Computed values

Compound, Symmetry, Method, ωln including spin–orbit interaction [meV], "London penetration depth λL in the clean limit, including SOC [nm]", Intrinsic coherence length ξ0 (SOC included) [nm], Superconducting gap variation over the Fermi surface with SOC [%], Twice the first moment of the Eliashberg function α²F(ω) with SOC [meV²]
AuPb3, I-42m, PBEsol, 4.7, 91, 73, 14, 38